Relaxed structures from a DFT study of Mn substituting for Si at the coincidence interface of B20 CoSi(001) with O-terminated α-quartz SiO2(0001)

They can include metastable forms and reference structures, such as a clean host or a free molecule. Learned potentials proposed many of the starting structures, and made any amorphous part.

A periodic cell (Co81MnO84Si115, net moment 28.8 μB), relaxed in r2SCAN with the first 53 atoms held:
281
Lattice="8.7644 0 0 -4.3822 17.5288 0 0.4487 0.4788 22.386" pbc="T T T"
Si 4.961 2.106 0.055
Si 5.24 7.024 0.192
Co 1.742 8.999 0.379
Si 0.798 11.449 0.407
Si 0.875 2.585 0.453
Si -3.545 15.672 0.505
Si 0.904 15.664 0.513
Co 1.72 0.313 0.612
Co 6.08 4.742 0.554
Co 1.71 4.808 0.555
Si 0.775 6.864 0.585
Co 6.117 9.206 0.722
Co 1.696 13.531 0.729
Co 6.09 0.322 0.773
Co -2.66 13.545 0.801
Si -0.496 4.602 1.247
Si 8.269 0.207 1.279
Si -0.508 8.976 1.32
Si 3.877 13.313 1.329
Si 3.868 0.141 1.441
Co 3.057 2.437 1.383
Si 3.843 4.599 1.356
Co -1.408 6.84 1.446
Co 3.075 6.915 1.446
Si 3.875 9.056 1.356
Co -1.292 11.284 1.366
Si -0.504 13.457 1.439
Co 7.423 2.461 1.516
Co 2.893 11.208 1.535
Co -1.381 15.606 1.588
Co 3.031 15.618 1.562
Si 5.923 9.866 20.24
Si 1.779 1.91 20.289
Si 1.935 6.838 20.293
Si 1.665 12.05 20.29
Si -2.712 14.77 20.303
Si 1.408 17.558 20.334
Si 5.902 5.007 20.362
O 5.599 11.293 20.96
O 2.257 5.487 21.055
O 2.32 0.68 21.152
O 5.605 1.396 21.216
O 0.958 2.953 21.24
O -2.026 13.551 21.185
O 5.63 6.295 21.336
O 5.339 15.816 21.296
O 1.158 16.252 21.252
O 1.503 8 21.426
O 6.083 8.739 21.401
O 1.635 10.843 21.438
O 1.351 13.187 21.415
O 6.093 3.86 21.544
Si -2.283 12.115 22.076
Co 0.813 1.559 2.697
Si 1.701 3.801 2.691
Si 6.031 3.77 2.679
Co 0.809 5.932 2.728
Co 5.17 5.913 2.713
Si 6.027 8.148 2.742
Si 1.688 8.179 2.709
Co 0.78 10.268 2.684
Co 5.183 1.57 2.755
Co 5.17 10.33 2.803
Si -2.734 12.509 2.781
Si 1.645 12.557 2.806
Co 0.792 14.717 2.843
Co 5.145 14.697 2.805
Si -2.721 16.943 2.78
Si 1.68 16.925 2.801
Si -1.339 5.956 3.53
Si -1.357 10.351 3.528
Si 3.039 1.591 3.557
Si 7.434 1.589 3.567
Co -0.421 3.712 3.635
Co 3.93 3.711 3.618
Si 3.041 5.97 3.55
Co -0.444 8.104 3.643
Si 3.025 10.338 3.589
Si -1.355 14.718 3.64
Si 3.025 14.723 3.623
Co 3.938 8.102 3.654
Co -0.467 12.469 3.684
Co 3.899 12.477 3.716
Co -0.435 16.876 3.711
Co 3.933 16.874 3.705
Co 6.127 4.619 4.85
Co 1.728 0.289 4.926
Co 6.132 0.277 4.933
Co 1.741 4.636 4.886
Si 5.233 6.748 4.942
Si 0.862 6.77 4.949
Co 6.109 9.034 4.905
Co 1.71 9.05 4.915
Si 0.876 2.41 4.965
Si 5.23 2.407 4.954
Si 0.833 11.166 4.99
Si 5.24 11.172 4.995
Co -2.672 13.402 4.953
Co 1.752 13.403 4.995
Si -3.531 15.554 5.012
Si 0.849 15.551 5.047
Si 3.84 0.21 5.849
Si 8.255 0.231 5.827
Co 3.01 2.424 5.847
Co 7.362 2.464 5.8
Si -0.506 4.601 5.751
Si 3.865 4.573 5.76
Co -1.389 6.811 5.78
Co 2.99 6.819 5.814
Si -0.532 8.968 5.781
Si 3.842 8.952 5.791
Si -0.511 13.357 5.808
Co -1.395 15.631 5.84
Co -1.398 11.211 5.888
Co 2.946 11.228 5.89
Si 3.867 13.357 5.851
Co 2.962 15.652 5.893
Co 0.785 1.541 7.107
Co 5.206 1.505 7.074
Si 1.694 3.741 7.143
Co 0.829 5.891 7.088
Co 5.181 5.872 7.072
Si 6.038 8.094 7.107
Co 0.795 10.26 7.12
Co 5.149 10.257 7.087
Si 6.085 3.727 7.201
Si 1.696 8.127 7.175
Si -2.755 12.52 7.243
Co 0.829 14.657 7.189
Co 5.124 14.721 7.151
Si -2.713 16.938 7.235
Si 1.658 16.954 7.348
Si 1.671 12.48 7.417
Si -1.386 14.671 7.819
Si 7.453 5.967 7.947
Si 7.394 1.547 7.969
Co 3.936 3.711 7.969
Co -0.423 3.77 7.953
Si 3.032 5.942 7.954
Co -0.434 8.06 7.951
Si -1.317 10.347 8.042
Si 3.037 10.297 8.008
Co -0.555 12.545 8.044
Co 3.919 12.475 8.048
Si 2.995 14.721 7.99
Si 3.16 1.588 8.064
Co 3.884 8.066 8.067
Co 3.901 16.934 8.074
Co -0.499 16.827 8.242
Co 6.154 4.69 9.246
Co 6.131 8.89 9.171
Co 1.709 0.44 9.273
Co 1.712 4.625 9.298
Co -2.713 13.577 9.344
Si 5.277 6.766 9.36
Co 1.713 8.951 9.394
Si 0.693 2.432 9.543
Si 0.818 6.794 9.469
Co 1.742 16.058 9.483
Co 5.453 0.905 9.628
Mn 5.432 11.138 9.579
Co 0.578 11.174 9.563
Co 1.983 13.454 9.568
Si -2.464 15.794 9.679
Co -0.225 14.557 9.774
Co 7.181 2.664 9.859
Si 4.021 4.714 9.942
Co 4.108 15.253 9.877
Si -0.545 9.045 10.025
Co 2.882 11.134 10.028
Co -1.329 6.92 10.141
Co 3.033 2.511 10.229
Si -0.494 4.701 10.212
Co 2.964 6.7 10.246
Si 4.047 9.102 10.177
Si 3.238 17.714 10.22
Si -1.125 12.463 10.471
Si 4.106 12.994 10.531
Si -0.813 17.669 10.535
Si 1.68 14.8 11.325
Si 5.729 2.191 11.434
Si 1.898 5.132 11.452
Si 1.58 10.024 11.47
O 3.991 8.053 11.57
O 3.81 17.715 11.789
O 0.218 4.939 11.931
O 4.287 2.847 11.997
O 7.095 6.745 12.019
O -1.335 12.167 12.088
O 0.202 14.894 12.093
O -1.106 17.101 12.079
O 4.313 12.858 12.174
O 0.128 10.001 12.282
O 2.646 14.826 12.642
O 2.543 4.57 12.839
O 2.482 9.702 12.816
O 6.501 1.889 12.858
Si -0.687 5.972 12.966
Si 7.867 1.027 13.139
Si 3.618 8.589 13.083
Si -0.583 11.185 13.138
Si -0.44 16.02 13.092
Si 3.685 13.789 13.325
Si 3.658 3.525 13.358
O 0.349 1.964 13.597
O 0.465 6.854 13.681
O 4.881 9.269 13.789
O 0.501 12.07 13.934
O 7.38 4.997 14.047
O 3.027 7.402 14.004
O 4.824 14.685 13.988
O 0.653 16.815 13.956
O 4.801 4.301 14.146
O -1.556 10.424 14.145
O -1.424 15.241 14.093
O 2.922 2.374 14.199
O 2.975 12.862 14.432
O 3.154 17.559 14.364
Si 1.446 2.043 14.799
Si 1.632 7.072 14.774
Si 6.016 9.638 14.868
Si -2.658 14.641 14.941
Si 6.154 4.559 14.994
Si 1.628 12.263 15.074
Si 1.783 17.088 15.075
O 1.513 0.603 15.501
O -2.403 13.13 15.479
O 1.834 5.736 15.639
O 6.542 8.272 15.559
O 6.549 3.193 15.744
O 1.221 8.306 15.727
O 1.986 10.844 15.741
O 1.091 3.203 15.865
O 2.107 15.714 15.851
O 5.838 5.744 16.04
O 5.463 10.654 15.999
O 5.639 0.718 16.077
O 1.07 13.297 16.188
O -2.969 15.565 16.215
Si 1.485 9.606 16.64
Si 5.852 12.097 16.628
Si 1.423 4.564 16.673
Si 6.097 7.197 16.687
Si -3.015 17.091 16.722
Si 5.994 2.115 16.819
Si 1.483 14.683 16.924
O 4.71 7.694 17.345
O 4.497 12.631 17.322
O 0.099 10.017 17.361
O 4.673 2.715 17.516
O 0.075 4.964 17.47
O 4.338 17.284 17.488
O 0.159 15.346 17.55
O 2.676 4.407 17.675
O 2.623 9.295 17.733
O -1.715 11.926 17.713
O -1.721 17.288 17.662
O 7.267 7.073 17.797
O 7.166 1.881 17.898
O 2.609 14.371 18.043
Si 3.811 8.47 18.433
Si -0.638 10.959 18.439
Si 3.772 3.59 18.535
Si -0.678 16.375 18.485
Si 8.157 0.806 18.593
Si -0.538 6 18.55
Si 3.773 13.375 18.556
O 0.696 1.551 19.139
O 0.341 17.445 19.133
O 4.733 9.534 19.229
O 0.459 11.853 19.232
O 4.748 4.637 19.32
O 0.666 6.778 19.269
O 4.908 14.186 19.341
O 3.205 7.412 19.469
O -1.426 10 19.478
O 3.055 12.268 19.514
O -1.502 15.441 19.501
O 3.045 2.638 19.583
O 7.311 5.185 19.612
O 2.914 17.564 19.726

A periodic cell (Co81MnO84Si115, net moment 23.6 μB), relaxed in r2SCAN with the first 53 atoms held:
281
Lattice="8.7644 0 0 -4.3822 17.5288 0 0.4487 0.4788 22.386" pbc="T T T"
Si 4.961 2.106 0.055
Si 5.24 7.024 0.192
Co 1.742 8.999 0.379
Si 0.798 11.449 0.407
Si 0.875 2.585 0.453
Si -3.545 15.672 0.505
Si 0.904 15.664 0.513
Co 1.72 0.313 0.612
Co 6.08 4.742 0.554
Co 1.71 4.808 0.555
Si 0.775 6.864 0.585
Co 6.117 9.206 0.722
Co 1.696 13.531 0.729
Co 6.09 0.322 0.773
Co -2.66 13.545 0.801
Si -0.496 4.602 1.247
Si 8.269 0.207 1.279
Si -0.508 8.976 1.32
Si 3.877 13.313 1.329
Si 3.868 0.141 1.441
Co 3.057 2.437 1.383
Si 3.843 4.599 1.356
Co -1.408 6.84 1.446
Co 3.075 6.915 1.446
Si 3.875 9.056 1.356
Co -1.292 11.284 1.366
Si -0.504 13.457 1.439
Co 7.423 2.461 1.516
Co 2.893 11.208 1.535
Co -1.381 15.606 1.588
Co 3.031 15.618 1.562
Si 5.923 9.866 20.24
Si 1.779 1.91 20.289
Si 1.935 6.838 20.293
Si 1.665 12.05 20.29
Si -2.712 14.77 20.303
Si 1.408 17.558 20.334
Si 5.902 5.007 20.362
O 5.599 11.293 20.96
O 2.257 5.487 21.055
O 2.32 0.68 21.152
O 5.605 1.396 21.216
O 0.958 2.953 21.24
O -2.026 13.551 21.185
O 5.63 6.295 21.336
O 5.339 15.816 21.296
O 1.158 16.252 21.252
O 1.503 8 21.426
O 6.083 8.739 21.401
O 1.635 10.843 21.438
O 1.351 13.187 21.415
O 6.093 3.86 21.544
Si -2.283 12.115 22.076
Co 0.815 1.564 2.691
Co 5.184 1.58 2.744
Si 1.7 3.799 2.689
Si 6.041 3.774 2.694
Co 0.805 5.929 2.733
Co 5.168 5.911 2.71
Si 6.025 8.145 2.746
Si 1.685 8.168 2.709
Co 0.769 10.272 2.668
Co 5.174 10.33 2.789
Si -2.737 12.508 2.772
Si 1.655 12.556 2.795
Co 0.789 14.711 2.849
Co 5.146 14.693 2.796
Si -2.721 16.946 2.777
Si 1.688 16.936 2.812
Si -1.342 5.95 3.54
Si -1.369 10.342 3.536
Si 3.038 1.589 3.557
Si 7.437 1.584 3.575
Co -0.415 3.722 3.618
Co 3.931 3.708 3.629
Si 3.043 5.969 3.554
Co -0.441 8.1 3.638
Co 3.927 8.098 3.646
Si 3.032 10.337 3.584
Si -1.362 14.729 3.641
Si 3.036 14.734 3.629
Co -0.452 12.462 3.667
Co 3.909 12.475 3.706
Co -0.442 16.876 3.706
Co 3.946 16.883 3.67
Co 1.721 0.284 4.922
Co 6.11 0.273 4.939
Co 1.736 4.634 4.88
Co 6.111 4.629 4.867
Si 5.239 6.759 4.947
Co 1.713 9.044 4.892
Co 6.091 9.009 4.9
Co -2.673 13.408 4.935
Si 0.865 2.409 4.955
Si 5.235 2.397 4.967
Si 0.848 6.763 4.961
Si 0.83 11.156 4.982
Si 5.242 11.161 4.988
Co 1.724 13.395 4.952
Si -3.549 15.557 5.011
Si 0.846 15.563 5.058
Si 3.835 0.21 5.848
Si 8.236 0.199 5.813
Co 2.993 2.434 5.84
Co 7.388 2.457 5.804
Si -0.517 4.596 5.758
Si 3.86 4.577 5.768
Co -1.386 6.804 5.808
Co 2.979 6.825 5.812
Si -0.548 8.971 5.77
Si 3.851 8.951 5.782
Co -1.39 11.212 5.84
Si -0.511 13.356 5.806
Si 3.855 13.368 5.827
Co -1.406 15.626 5.839
Co 2.938 11.232 5.864
Co 2.973 15.613 5.871
Co 0.765 1.533 7.093
Co 5.176 1.499 7.092
Co 0.813 5.882 7.11
Co 5.171 5.897 7.07
Si 6.045 8.122 7.12
Co 0.813 10.235 7.09
Co 5.131 10.28 7.1
Si 1.682 3.733 7.177
Si 6.066 3.719 7.178
Si 1.68 8.111 7.177
Si -2.738 12.521 7.188
Co 0.808 14.673 7.193
Co 5.145 14.7 7.154
Si -2.73 16.929 7.224
Si 1.626 16.923 7.322
Si 1.648 12.48 7.388
Si -1.404 14.632 7.815
Si 7.375 1.481 7.909
Si 3.036 5.95 7.95
Co -0.466 3.747 7.955
Co 3.928 3.699 7.955
Si 7.471 5.967 8.035
Co -0.458 8.096 7.959
Si 2.99 10.283 7.961
Si -1.273 10.395 8.013
Co 3.908 12.461 7.997
Co -0.546 12.559 8.034
Si 2.979 14.68 7.952
Si 3.139 1.573 8.06
Co 3.891 8.078 8.051
Co 3.889 16.905 8.076
Co -0.553 16.789 8.251
Co 6.091 4.675 9.201
Co 6.111 9.063 9.168
Co 1.658 0.448 9.264
Co 1.779 4.645 9.308
Si 5.291 6.802 9.343
Co -2.732 13.392 9.349
Co 1.724 8.937 9.388
Co 1.741 15.985 9.445
Si 0.66 2.468 9.533
Si 0.803 6.779 9.486
Co 0.651 11.138 9.522
Si 5.22 11.122 9.453
Co 1.947 13.398 9.579
Si -2.548 15.743 9.622
Co 5.402 0.808 9.651
Co 7.033 2.594 9.753
Co -0.263 14.528 9.769
Co 4.086 15.1 9.844
Si 4.014 4.728 9.939
Si -0.538 9.13 10.024
Co 2.946 11.089 9.999
Co 3.036 2.484 10.226
Co 2.986 6.742 10.226
Co -1.359 7.048 10.163
Si 4.004 9.05 10.16
Si 3.216 17.659 10.182
Mn -0.525 4.634 10.393
Si -1.05 12.367 10.415
Si -0.89 17.638 10.542
Si 4.065 12.938 10.584
Si 1.659 14.787 11.317
Si 5.71 2.131 11.424
Si 1.944 5.192 11.488
Si 1.616 10.059 11.463
O 4.042 8.098 11.596
O 3.818 17.7 11.741
O 4.283 2.772 12.005
O 7.145 6.642 11.979
O -1.31 12.096 12.028
O 0.194 14.893 12.1
O -1.172 17.066 12.083
O 0.405 5.035 12.169
O 4.317 12.815 12.214
O 0.181 9.983 12.303
O 2.649 14.809 12.617
O 6.531 1.878 12.827
O 2.75 4.67 12.805
O 2.541 9.781 12.806
Si -0.619 6.028 13.036
Si 7.887 1.004 13.101
Si 3.631 8.634 13.1
Si -0.563 11.167 13.127
Si -0.454 16.018 13.094
Si 3.686 13.789 13.331
Si 3.722 3.523 13.356
O 0.362 1.944 13.572
O 0.374 7.063 13.782
O 4.896 9.273 13.833
O 0.497 12.083 13.926
O 0.643 16.84 13.933
O 2.989 7.453 13.994
O 4.83 14.693 13.976
O 7.431 5.07 14.124
O -1.538 10.418 14.143
O -1.41 15.236 14.118
O 2.908 2.426 14.198
O 4.902 4.226 14.15
O 3.161 17.534 14.323
O 2.964 12.891 14.453
Si 1.441 2.06 14.789
Si 1.617 7.13 14.807
Si 6.043 9.644 14.894
Si -2.662 14.651 14.946
Si 6.203 4.577 15.034
Si 1.782 17.105 15.049
Si 1.614 12.283 15.076
O 1.523 0.622 15.499
O -2.409 13.143 15.489
O 1.805 5.735 15.585
O 6.563 8.278 15.586
O 6.624 3.232 15.809
O 1.287 8.312 15.842
O 1.983 10.868 15.75
O 2.085 15.735 15.84
O 1.063 3.211 15.858
O 5.665 0.758 16.039
O 5.496 10.664 16.023
O 5.799 5.76 16.056
O 1.046 13.317 16.185
O -2.984 15.582 16.212
Si 1.41 4.581 16.649
Si 5.85 12.116 16.643
Si 6.074 7.21 16.703
Si 1.494 9.656 16.689
Si -3.021 17.109 16.718
Si 6.007 2.135 16.828
Si 1.471 14.701 16.917
O 4.676 7.738 17.322
O 4.483 12.641 17.318
O 0.083 10.062 17.359
O 4.666 2.73 17.494
O 0.072 4.997 17.455
O 4.328 17.303 17.476
O 2.671 4.424 17.648
O 0.15 15.361 17.55
O -1.73 11.966 17.746
O -1.732 17.297 17.668
O 7.226 7.076 17.833
O 2.614 9.387 17.81
O 7.137 1.872 17.942
O 2.603 14.385 18.031
Si 3.795 8.496 18.44
Si 3.763 3.602 18.517
Si -0.652 10.987 18.451
Si -0.685 16.385 18.488
Si 8.15 0.801 18.604
Si -0.548 6.008 18.556
Si 3.764 13.389 18.552
O 0.689 1.544 19.148
O 0.338 17.453 19.135
O 4.736 9.536 19.237
O 0.451 11.87 19.242
O 4.745 4.638 19.318
O 0.656 6.783 19.279
O 4.905 14.193 19.338
O 3.196 7.413 19.456
O -1.426 10.008 19.481
O 3.05 12.28 19.511
O -1.503 15.445 19.504
O 3.03 2.646 19.562
O 7.315 5.173 19.616
O 2.917 17.543 19.735

A periodic cell (Co81MnO84Si115, net moment 29.7 μB), relaxed in r2SCAN with the first 53 atoms held:
281
Lattice="8.7644 0 0 -4.3822 17.5288 0 0.4487 0.4788 22.386" pbc="T T T"
Si 4.961 2.106 0.055
Si 5.24 7.024 0.192
Co 1.742 8.999 0.379
Si 0.798 11.449 0.407
Si 0.875 2.585 0.453
Si -3.545 15.672 0.505
Si 0.904 15.664 0.513
Co 1.72 0.313 0.612
Co 6.08 4.742 0.554
Co 1.71 4.808 0.555
Si 0.775 6.864 0.585
Co 6.117 9.206 0.722
Co 1.696 13.531 0.729
Co 6.09 0.322 0.773
Co -2.66 13.545 0.801
Si -0.496 4.602 1.247
Si 8.269 0.207 1.279
Si -0.508 8.976 1.32
Si 3.877 13.313 1.329
Si 3.868 0.141 1.441
Co 3.057 2.437 1.383
Si 3.843 4.599 1.356
Co -1.408 6.84 1.446
Co 3.075 6.915 1.446
Si 3.875 9.056 1.356
Co -1.292 11.284 1.366
Si -0.504 13.457 1.439
Co 7.423 2.461 1.516
Co 2.893 11.208 1.535
Co -1.381 15.606 1.588
Co 3.031 15.618 1.562
Si 5.923 9.866 20.24
Si 1.779 1.91 20.289
Si 1.935 6.838 20.293
Si 1.665 12.05 20.29
Si -2.712 14.77 20.303
Si 1.408 17.558 20.334
Si 5.902 5.007 20.362
O 5.599 11.293 20.96
O 2.257 5.487 21.055
O 2.32 0.68 21.152
O 5.605 1.396 21.216
O 0.958 2.953 21.24
O -2.026 13.551 21.185
O 5.63 6.295 21.336
O 5.339 15.816 21.296
O 1.158 16.252 21.252
O 1.503 8 21.426
O 6.083 8.739 21.401
O 1.635 10.843 21.438
O 1.351 13.187 21.415
O 6.093 3.86 21.544
Si -2.283 12.115 22.076
Co 0.81 1.558 2.7
Si 1.7 3.799 2.693
Si 6.029 3.768 2.683
Co 0.808 5.928 2.728
Co 5.17 5.913 2.716
Si 6.027 8.146 2.742
Si 1.683 8.173 2.706
Co 0.771 10.275 2.667
Co 5.178 1.569 2.762
Co 5.168 10.329 2.789
Si -2.746 12.511 2.77
Si 1.651 12.557 2.794
Co 5.147 14.713 2.797
Si -2.724 16.945 2.786
Si 1.676 16.927 2.807
Co 0.782 14.709 2.857
Si -1.34 5.958 3.533
Si -1.367 10.345 3.522
Si 3.033 1.589 3.566
Si 7.428 1.589 3.572
Co -0.424 3.71 3.64
Co 3.928 3.712 3.621
Si 3.04 5.969 3.551
Co -0.444 8.107 3.633
Co 3.934 8.101 3.647
Si 3.023 10.337 3.581
Si 3.034 14.729 3.619
Co -0.448 12.47 3.683
Co 3.885 12.475 3.698
Si -1.367 14.735 3.652
Co -0.441 16.874 3.723
Co 3.927 16.878 3.712
Co 1.724 0.279 4.938
Co 6.125 0.276 4.942
Co 1.734 4.638 4.885
Co 6.123 4.622 4.855
Si 0.856 6.771 4.944
Si 5.232 6.754 4.947
Co 1.709 9.048 4.902
Co 6.089 9.031 4.901
Co -2.677 13.402 4.925
Si 0.869 2.404 4.97
Si 5.221 2.407 4.967
Si 0.826 11.158 4.982
Si 5.222 11.166 4.974
Co 1.73 13.423 4.969
Si -3.525 15.56 5.016
Si 0.824 15.556 5.072
Si 8.25 0.229 5.838
Co 3 2.431 5.848
Co 7.351 2.471 5.809
Si -0.511 4.611 5.752
Si 3.863 4.583 5.761
Co -1.39 6.822 5.784
Co 2.986 6.826 5.811
Si -0.541 8.969 5.764
Si 3.836 8.952 5.781
Co -1.412 11.183 5.833
Si 3.863 13.349 5.818
Si -0.548 13.373 5.821
Si 3.827 0.205 5.87
Co 2.928 11.232 5.867
Co -1.408 15.629 5.909
Co 2.951 15.643 5.897
Co 5.175 1.512 7.087
Co 0.767 1.55 7.113
Si 1.685 3.758 7.131
Co 0.823 5.915 7.093
Co 5.183 5.893 7.082
Si 6.044 8.119 7.123
Co 0.799 10.251 7.094
Co 5.135 10.257 7.08
Si -2.74 12.533 7.149
Co 5.125 14.688 7.13
Si 6.071 3.735 7.217
Si 1.687 8.127 7.175
Co 0.818 14.642 7.198
Si -2.733 16.903 7.311
Si 1.643 16.943 7.347
Si 1.661 12.473 7.444
Co -0.585 12.493 7.938
Si 7.375 1.585 7.967
Co 3.922 3.733 7.967
Co -0.425 3.8 7.951
Si 3.036 5.956 7.952
Si 7.455 5.999 7.952
Co -0.455 8.107 7.965
Si 2.994 10.298 7.976
Si -1.29 10.373 8.007
Co 3.944 12.428 7.984
Si -1.442 14.7 7.982
Si 3.023 14.67 7.959
Si 3.117 1.616 8.071
Co 3.889 8.082 8.071
Co 3.876 16.936 8.087
Co -0.469 16.788 8.283
Co 6.171 4.722 9.247
Co 6.123 9.041 9.185
Co 1.682 0.433 9.287
Co 1.711 4.65 9.284
Co -2.731 13.324 9.31
Si 5.306 6.816 9.355
Co 1.728 8.975 9.389
Si 0.736 2.461 9.51
Si 0.822 6.828 9.466
Si 5.228 11.099 9.45
Co 1.72 15.882 9.478
Co 5.859 0.642 9.611
Co 0.65 11.27 9.568
Co 2.148 13.398 9.607
Co -0.108 14.18 9.73
Co 4.186 15.254 9.812
Co 7.25 2.691 9.878
Si 4.042 4.727 9.938
Si -0.518 9.139 10.035
Co 2.981 11.12 10.026
Si 8.192 0.381 10.248
Si -0.489 4.745 10.205
Co 2.973 6.709 10.241
Co -1.32 6.999 10.155
Si 4.005 9.057 10.169
Co 3.011 2.539 10.253
Mn -2.181 15.65 10.337
Si 3.726 0.229 10.407
Si -1.206 12.239 10.46
Si 4.185 13.003 10.596
Si 5.801 2.092 11.392
Si 1.924 5.114 11.437
Si 1.716 14.679 11.356
Si 1.652 10.058 11.464
O 4.036 8.074 11.587
O 0.239 4.959 11.924
O -1.11 16.887 11.875
O 4.008 17.706 11.888
O 4.331 2.737 11.959
O 7.134 6.791 12.029
O -1.41 11.993 12.085
O 0.251 14.753 12.142
O 4.382 12.821 12.231
O 0.191 9.954 12.272
O 2.694 14.793 12.655
O 6.554 1.84 12.838
O 2.583 4.504 12.798
O 2.542 9.739 12.825
Si -0.655 5.993 12.966
Si -0.401 15.955 13.036
Si 3.661 8.615 13.098
Si -0.553 11.111 13.139
Si 7.927 1.025 13.187
Si 3.709 3.461 13.307
Si 3.723 13.762 13.359
O 0.357 2.01 13.672
O 0.511 6.861 13.674
O 4.938 9.282 13.79
O 0.657 16.854 13.844
O 0.521 12.059 13.881
O 3.063 7.428 14.019
O 4.846 14.682 14.019
O 4.851 4.263 14.074
O 7.408 5.024 14.053
O -1.405 15.244 14.07
O 2.964 2.339 14.186
O -1.451 10.342 14.208
O 3.163 17.552 14.394
O 2.989 12.847 14.458
Si 1.497 2.045 14.828
Si 1.666 7.077 14.777
Si 6.064 9.61 14.89
Si -2.62 14.635 14.949
Si 6.17 4.547 14.968
Si 1.749 17.099 15.026
Si 1.618 12.253 15.056
O 1.541 0.59 15.505
O -2.366 13.121 15.478
O 1.863 5.732 15.63
O 6.543 8.229 15.574
O 6.561 3.182 15.724
O 1.232 8.293 15.74
O 1.96 10.837 15.736
O 2.023 15.711 15.793
O 1.176 3.191 15.911
O 5.585 0.727 16.021
O 5.809 5.713 16.024
O 5.505 10.645 16.001
O 1.036 13.29 16.157
O -2.914 15.557 16.226
Si 1.484 9.599 16.645
Si 5.879 12.091 16.629
Si 1.457 4.579 16.686
Si 6.08 7.156 16.691
Si -2.992 17.084 16.731
Si 5.984 2.104 16.79
Si 1.462 14.672 16.894
O 4.698 7.671 17.345
O 4.521 12.621 17.32
O 0.1 9.995 17.375
O 4.677 2.72 17.502
O 0.095 4.963 17.467
O 4.359 17.261 17.495
O 0.157 15.325 17.566
O 2.702 4.451 17.699
O 2.635 9.305 17.729
O -1.696 11.927 17.72
O -1.705 17.294 17.675
O 7.247 7.034 17.802
O 7.159 1.833 17.856
O 2.627 14.366 17.974
Si 3.813 8.467 18.431
Si -0.631 10.95 18.446
Si 3.781 3.59 18.533
Si 3.78 13.379 18.537
Si -0.67 16.369 18.493
Si 8.161 0.791 18.585
Si -0.534 5.984 18.555
O 0.687 1.554 19.139
O 0.351 17.442 19.128
O 4.743 9.53 19.219
O 0.464 11.849 19.231
O 4.757 4.632 19.32
O 0.664 6.777 19.27
O 4.906 14.197 19.331
O 3.203 7.417 19.472
O -1.422 9.998 19.487
O 3.048 12.287 19.502
O -1.498 15.442 19.51
O 3.043 2.631 19.569
O 7.32 5.168 19.62
O 2.915 17.562 19.725
